Calculated properties

Compound; Space group; Theory; Average hole effective mass [m₀]
monoclinic KFeSeS; C2/m; r2SCAN, averaged at 300 K; 1.36